First-principles data

gas-phase CF3⁺ formation via e⁻ + AlH(CF3) → AlH + CF3⁺ + 2e⁻ was studied in ωB97M-V//ωB97X-D3(BJ) (remark: not checked against measurements), where its 0 K thermochemical limit for the reaction equals 10.72 eV.
CNH2 on Al/Ni-terminated NiAl(110) was studied in rev-vdW-DF2, where its nearest-neighbour C_ads–Ni_surf distance equals 1.91 Å, its nearest-neighbour C_ads–Al_surf distance equals 2.31 Å, its C–N bond length in the adsorbate equals 1.36 Å and its N–H bond length in the adsorbate equals 1.02 Å.
Within r²SCAN+rVV10//rev-vdW-DF2, the reaction CH2C* + O* → CHC* + OH* on Co(0001) (remark: the same calculation in rev-vdW-DF2 missed its lab check) is found to have an activation barrier with respect to the separately adsorbed reactants of 1.20 eV.
Ru(cod)(CO)3 adsorbed on Ru(0001) (cod: 1,5-cyclooctadiene) was studied in optB88-vdW//rev-vdW-DF2 (remark: the same calculation in rev-vdW-DF2 missed its lab check; a ligand is bound by another atom than usual), where its energy of adsorption (negative = exothermic) equals -3.94 eV and its formation energy (reference phases: Ru(s), CH4(g), H2O(g), H2(g)) equals 9.60 eV.